Crystal, Symmetry, System, Functional, Result
In₄PSb₃, P3m1, -, r²SCAN, min. optical phonon freq. at Γ (imag. as negative) 29.48 1/cm
Zn₂InGa, P4/mmm, -, SG4, min. optical phonon freq. at Γ (imag. as negative) 30.96 1/cm
NaGeSb, R3m, -, LDA, min. optical phonon freq. at Γ (imag. as negative) 101.5 1/cm
In₄As₃Sb, Pmm2, -, GFN1-xTB (tight binding), min. optical phonon freq. at Γ (imag. as negative) -30.48 1/cm
Ag2CdSiS4, Pmn21, +2.4% biaxial strain in the (010) plane, r²SCAN, min. optical phonon freq. at Γ (imag. as negative) 33.88 1/cm; ⟨ε∞⟩ 5.786; static refractive index n(0) averaged over directions 2.405
Ru₂AlSi, Fm3̄m, +1% [110] uniaxial strain, HSE06, min. optical phonon freq. at Γ (imag. as negative) 211.1 1/cm
BaPdLiGa, R3m, -, r²SCAN, min. optical phonon freq. at Γ (imag. as negative) 39.65 1/cm
GeSi₅C₅Sn, P3m1, "+1.6% (0001) biaxial strain, out-of-plane dimension fixed", PET-MAD-S 1.6 (machine-learned potential), min. optical phonon freq. at Γ (imag. as negative) 81.45 1/cm
Sr₂SnO₄, Cmce, under an applied pressure of 10 GPa, MACE-MPA-0 (machine-learned potential), min. optical phonon freq. at Γ (imag. as negative) 19.35 1/cm
Ba2AgCu, R3m, -2% biaxial strain in the (11-20) plane, PBEsol, min. optical phonon freq. at Γ (imag. as negative) 47.71 1/cm
Ba₄Se₃Te, Pmmm, -, PET-MAD-S 1.6 (machine-learned potential), min. optical phonon freq. at Γ (imag. as negative) 49.49 1/cm
Ga4SnO8, C2/m, -, r²SCAN, min. optical phonon freq. at Γ (imag. as negative) 105.6 1/cm; ⟨ε∞⟩ 3.640; static refractive index n(0) averaged over directions 1.908
MgInZr₈Au₂, I4/mmm, -, PBEsol, min. optical phonon freq. at Γ (imag. as negative) 39.37 1/cm
SnS2, Fd-3m, "-3.6% uniaxial strain along [001], other dimensions held", r²SCAN, min. optical phonon freq. at Γ (imag. as negative) 60.69 1/cm
La₂NiSb, Amm2, fixed Sc₂NiSb cell, MACE-MPA-0 (machine-learned potential), min. optical phonon freq. at Γ (imag. as negative) 69.79 1/cm
Ba₂ZrTiN₄, P4mm, "(001) biaxial strain, ε = +2.4%", LDA, min. optical phonon freq. at Γ (imag. as negative) 77.55 1/cm
Fe₂NiPd, Cmmm, fixed Fe₂PtPd cell, PET-OMat-S (machine-learned potential), min. optical phonon freq. at Γ (imag. as negative) 99.31 1/cm
NaLi2F3, I4/mmm, -, PBEsol, min. optical phonon freq. at Γ (imag. as negative) -54.46 1/cm; ⟨ε∞⟩ 1.945; static refractive index n(0) averaged over directions 1.395; birefringence (ne − no) 0.004
Sn₂Pb₃Se₆, C2, -, PET-MAD-S 1.6 (machine-learned potential), min. optical phonon freq. at Γ (imag. as negative) 21.31 1/cm
Ag2SnS2Se, Cmc21, -, PBEsol, min. optical phonon freq. at Γ (imag. as negative) 25.37 1/cm; average κL at 300 K 0.538 W/mK; Tr(κL)/3 at 300 K with zero isotopic mass variance 0.539 W/mK
SrMgTiPt₂, I4̄m2, -, PBEsol, min. optical phonon freq. at Γ (imag. as negative) 96.39 1/cm
TaMo, Imma, -, MACE-MPA-0 (machine-learned potential), min. optical phonon freq. at Γ (imag. as negative) 135.7 1/cm
Bi2SeO6, Ccce, -, r²SCAN, min. optical phonon freq. at Γ (imag. as negative) 36.72 1/cm; ⟨ε∞⟩ 5.096; static refractive index n(0) averaged over directions 2.257
CdHg₃Te₄, I4̄2m, -, Stillinger-Weber (force field), min. optical phonon freq. at Γ (imag. as negative) 56.39 1/cm